amorphous InGaZnO4, O atom (bonded to 1 In and 2 Ga at 1.85 to 2.10 Å) (the higher in coupling of 2 such), defect-free, quenched sample 2; LAK on r2SCAN geometries (remark: such values missed their lab check; a learned potential made the glass); oxygen-17 quadrupolar coupling C_Q: 4.85 MHz